## reaction Al(CH3CH(CH2)CH3)(dmap)* → Al(dmap)* + CH3CH(CH2)CH3* on Al-terminated θ-CuAl2(001), dmap: 1-dimethylamino-2-propoxide
harmonic transition-state theory on RPBE//rev-vdW-DF2 results
lg(k_fwd/s⁻¹) at 200 °C: 4.5
lg(k_fwd/s⁻¹) at 300 °C: 5.9
lg(k_fwd/s⁻¹) at 400 °C: 6.9
log10 of the reverse rate constant in s⁻¹ at 300 °C, per site at unit coverages: 6.0

## the reaction ZnCl* → Zn* + Cl* on Ru(0001)
harmonic transition-state theory on RPBE//rev-vdW-DF2 results
lg(k_fwd/s⁻¹) at 200 °C: 8.0
lg(k_fwd/s⁻¹) at 300 °C: 8.7
lg(k_fwd/s⁻¹) at 400 °C: 9.2
log10 of the reverse rate constant in s⁻¹ at 300 °C, per site at unit coverages: 8.6

## the reaction W(OH)* + H* → W* + H2O* on Si-terminated tetragonal WSi2(112)
harmonic transition-state theory on optB88-vdW//rev-vdW-DF2 results
remark: the same calculation in rev-vdW-DF2 missed its lab check on barriers; the saddle is only one stage's, and another may be higher; DFT didn't follow the whole path
200 °C forward rate constant per site at unit coverages, log10(k/s⁻¹): -13.4
300 °C forward rate constant per site at unit coverages, log10(k/s⁻¹): -8.9
400 °C forward rate constant per site at unit coverages, log10(k/s⁻¹): -5.7
log10 of the reverse rate constant in s⁻¹ at 300 °C, per site at unit coverages: 11.1

## reaction MoO2(acac)2* + O* → MoO2(CH3C(O)CHC(CH2)O)(acac)* + OH* on Mo(111), acac: acetylacetonate
harmonic transition-state theory on r2SCAN+rVV10//rev-vdW-DF2 results
remark: the same calculation in rev-vdW-DF2 missed its lab check on barriers
200 °C forward rate constant per site at unit coverages, log10(k/s⁻¹): 6.4
300 °C forward rate constant per site at unit coverages, log10(k/s⁻¹): 7.5
400 °C forward rate constant per site at unit coverages, log10(k/s⁻¹): 8.2
log10 of the reverse rate constant in s⁻¹ at 300 °C, per site at unit coverages: 0.3

## the reaction CFC(O)O* → CC(O)O* + F* on Ir(111)
harmonic transition-state theory on r2SCAN+rVV10//rev-vdW-DF2 results
remark: the same calculation in rev-vdW-DF2 missed its lab check on barriers
lg(k_fwd/s⁻¹) at 200 °C: 7.2
lg(k_fwd/s⁻¹) at 300 °C: 8.3
lg(k_fwd/s⁻¹) at 400 °C: 9.0
log10 of the reverse rate constant in s⁻¹ at 300 °C, per site at unit coverages: 6.9

## the reaction Rh(C2H4)2(Cp)* → Rh(C2H4)(Cp)* + C2H4* on Rh(111) precovered with 10.2 O per nm², 1.57 nm² cell
harmonic transition-state theory on r2SCAN+rVV10//rev-vdW-DF2 results
remark: the same calculation in rev-vdW-DF2 missed its lab check on clean surfaces' barriers; includes a transfer of charge that depends on the cell, and is probably overstated; the slab's lower magnetic state isn't used; may be too fast, as any rise to the separated fragments isn't counted
lg(k_fwd/s⁻¹) at 200 °C: 8.9
lg(k_fwd/s⁻¹) at 300 °C: 9.7
lg(k_fwd/s⁻¹) at 400 °C: 10.3

## elementary step Ti(CH3)2* → Ti(CH3)* + CH3* over the Si termination of C49-TiSi2(021) indexed with a < c < b
harmonic transition-state theory on r2SCAN+rVV10//rev-vdW-DF2 results
remark: the same calculation in rev-vdW-DF2 missed its lab check on barriers; a bond is so stretched that an adsorbate may be little more than its pieces; the path may not begin at the reactant's pose; DFT didn't follow the whole path
lg(k_fwd/s⁻¹) at 200 °C: 11.2
lg(k_fwd/s⁻¹) at 300 °C: 11.6
lg(k_fwd/s⁻¹) at 400 °C: 11.8

## TiI(ads) + H(ads) → Ti(ads) + HI(ads) on Al-terminated Al3Ti(110)
harmonic transition-state theory on rev-vdW-DF2 results
remark: this method missed its lab check on barriers; a lower minimum lies just before the saddle
200 °C forward rate constant per site at unit coverages, log10(k/s⁻¹): -9.7
300 °C forward rate constant per site at unit coverages, log10(k/s⁻¹): -5.7
400 °C forward rate constant per site at unit coverages, log10(k/s⁻¹): -2.8

## *Al(CH2CHCH2)Cl → *Al(CH2CHCH2) + *Cl on the Al/Rh-terminated RhAl(110) facet
harmonic transition-state theory on optB88-vdW//rev-vdW-DF2 results
remark: the same calculation in rev-vdW-DF2 missed its lab check on barriers
lg(k_fwd/s⁻¹) at 200 °C: 7.6
lg(k_fwd/s⁻¹) at 300 °C: 8.6
lg(k_fwd/s⁻¹) at 400 °C: 9.3
log10 of the reverse rate constant in s⁻¹ at 300 °C, per site at unit coverages: 12.3

## COOH(ads) → CO(ads) + OH(ads) on Pt(111)
harmonic transition-state theory on optB88-vdW//rev-vdW-DF2 results
remark: the same calculation in rev-vdW-DF2 missed its lab check on barriers
lg(k_fwd/s⁻¹) at 200 °C: 8.0
lg(k_fwd/s⁻¹) at 300 °C: 8.9
lg(k_fwd/s⁻¹) at 400 °C: 9.6
log10 of the reverse rate constant in s⁻¹ at 300 °C, per site at unit coverages: 9.4

## reaction cyclo[C(CCH)CCHCHCH]* → cyclo[C(C)CCHCHCH]* + CH* on Ni/Si-terminated NiSi(111)
harmonic transition-state theory on r2SCAN+rVV10//rev-vdW-DF2 results
remark: the same calculation in rev-vdW-DF2 missed its lab check on barriers; a much lower path may exist
lg(k_fwd/s⁻¹) at 200 °C: -9.2
lg(k_fwd/s⁻¹) at 300 °C: -5.3
lg(k_fwd/s⁻¹) at 400 °C: -2.6

## loss of one Cl atom from adsorbed SiCl2I2 to the surface, forming SiClI2* and Cl*, on Si-terminated NiSi2(111)
harmonic transition-state theory on RPBE//rev-vdW-DF2 results
remark: a lower path, on which other bonds change too, may exist; the reactant is unbound in this method, so this means little
lg(k_fwd/s⁻¹) at 200 °C: 3.9
lg(k_fwd/s⁻¹) at 300 °C: 5.6
lg(k_fwd/s⁻¹) at 400 °C: 6.8

## reaction Mo((CH3)3CNH)(NH2)* + H* → Mo(NH2)* + (CH3)3CNH2* on Mo/N-terminated β-Mo2N(001)
harmonic transition-state theory on optB88-vdW//rev-vdW-DF2 results
remark: the same calculation in rev-vdW-DF2 missed its lab check on barriers; the program warned about an electronic state; only an estimate, as no saddle converged
200 °C forward rate constant per site at unit coverages, log10(k/s⁻¹): -8.0
300 °C forward rate constant per site at unit coverages, log10(k/s⁻¹): -4.2
400 °C forward rate constant per site at unit coverages, log10(k/s⁻¹): -1.6

## SiClI2_ads → SiClI_ads + I_ads on silicon-terminated tetragonal MoSi2(112)
harmonic transition-state theory on r2SCAN+rVV10//rev-vdW-DF2 results
remark: the same calculation in rev-vdW-DF2 missed its lab check on barriers
lg(k_fwd/s⁻¹) at 200 °C: 11.8
lg(k_fwd/s⁻¹) at 300 °C: 11.8
lg(k_fwd/s⁻¹) at 400 °C: 11.9
log10 of the reverse rate constant in s⁻¹ at 300 °C, per site at unit coverages: 7.3

## C2H5* decomposition to CH3* + CH2* on an Ni-terminated δ-Ni2Si(100) slab with axes labelled so that b < a < c
harmonic transition-state theory on r2SCAN+rVV10//rev-vdW-DF2 results
remark: the same calculation in rev-vdW-DF2 missed its lab check on barriers
lg(k_fwd/s⁻¹) at 200 °C: 2.9
lg(k_fwd/s⁻¹) at 300 °C: 4.7
lg(k_fwd/s⁻¹) at 400 °C: 6.0
log10 of the reverse rate constant in s⁻¹ at 300 °C, per site at unit coverages: 7.0

## C2H5(ads) → CH3(ads) + CH2(ads) on W(110)
harmonic transition-state theory on optB88-vdW//rev-vdW-DF2 results
remark: the same calculation in rev-vdW-DF2 missed its lab check on barriers
lg(k_fwd/s⁻¹) at 200 °C: 2.6
lg(k_fwd/s⁻¹) at 300 °C: 4.6
lg(k_fwd/s⁻¹) at 400 °C: 6.1
log10 of the reverse rate constant in s⁻¹ at 300 °C, per site at unit coverages: -1.7